DFT (r2SCAN) run on underdense amorphous InGaZnO4 of density 5.53 g/cm³, O atom (bonded to 2 In and 1 Zn at 1.97 to 2.09 Å), defect-free quenched configuration #7 (remark: such values missed their lab check; a learned potential made the glass) finished: ¹⁷O quadrupole coupling C_Q (eQV_zz/h) = 4.98 MHz, asymmetry parameter η of the electric field gradient tensor = 0.37